Simulation summary

Formula, Symmetry, Theory, Cell volume per atom [Å3/atom]
HfTa2TiSi2, Pmc21, HSE06 hybrid DFT, 16.4